Computed values

PBE+D3(BJ) predicts that HfTe$_2$ (space group P-3m1) (at 6 gigapascals) has a volume of 25.1 Å³ per atom. AM05 predicts that Pd$_4$InBi (space group P-6m2) (at 8 gigapascals) has a volume of 16.5 Å³ per atom.